Computed values

[DFT (r2SCAN)] Sr2AlSi [P21/m, monoclinic]: mean Bader charge (Sr) = 1.30 e, mean Bader charge (Al) = -0.29 e, mean Bader charge (Si) = -2.32 e
[DFT (r2SCAN)] Ta4Nb2Sn3C3 [C2/c, monoclinic]: mean Bader charge (Ta) = 1.38 e, mean Bader charge (Nb) = 1.24 e, mean Bader charge (Sn) = -0.68 e, mean Bader charge (C) = -1.99 e
[DFT (r2SCAN)] Co3Ge [Fm-3m]: mean Bader charge (Co) = 0.00 e, mean Bader charge (Ge) = -0.01 e
[DFT (r2SCAN)] Sc4BiSb2Se [P2/m, monoclinic]: mean Bader charge (Sc) = 1.58 e, mean Bader charge (Bi) = -1.55 e, mean Bader charge (Sb) = -1.66 e, mean Bader charge (Se) = -1.48 e